First-principles data

[HISS] Zn_i point defect near the interface of a-HfO₂ on a-In₃GaZn₂O₈, 0.2 Å into the amorphous HfO2 from interface 2, bonded to 4 O at charge +2 (remark: one site in one model; shallow levels aren't counted): stable charge state q for any EF in the a-In₃GaZn₂O₈ gap = 2 e